First-principles data

| Formula | Symmetry | Functional | Reflectivity (450 nm) [%] | Reflectivity (550 nm) [%] | Reflectivity (633 nm) [%] | Reflectivity (650 nm) [%] |
|---|---|---|---|---|---|---|
| TmRhAl | Pnma | r²SCAN | 56 | 50 | 56 | 58 |